First-principles data

| Crystal | Case | Theory | Remark | Result |
|---|---|---|---|---|
| P42/nmc-phase HfO$_2$ whose cation sites are 12.5% Y and whose O sites are 3.12% vacant, the vacancies compensating the dopant | stress-free, Hf$_{28}$Y$_4$O$_{62}$ SQS supercell, one configuration | r2SCAN+rVV10 | the tetragonal cell is distorted, and is tetragonal only on average | mean Bader charge of Y 2.27 e; mean Bader charge of Hf 2.73 e; mean Bader charge of O -1.38 e |
| pristine Ru(0001) | Zn atom (in C2H5Zn; bonded to C, and to 3 Ru of the surface) of the adsorbed product of the step ZnEt2 → ZnEt* + Et*, surface coverage 0.99 nm⁻² | r2SCAN ΔSCF on r2SCAN+rVV10 geometries | not checked against measurements; the product may have lower forms | core-level Zn 2p3/2 binding-energy shift (relative to Zn bonded to 2 C in gaseous ZnEt2, after adding the adsorbate-free surface's work function) -2.54 eV; initial-state part of the Zn 2p3/2 shift (relative to Zn bonded to 2 C in gaseous ZnEt2, after adding the adsorbate-free surface's work function) 0.59 eV; final-state (screening) part of the Zn 2p3/2 shift (relative to Zn bonded to 2 C in gaseous ZnEt2, after adding the adsorbate-free surface's work function) -3.13 eV |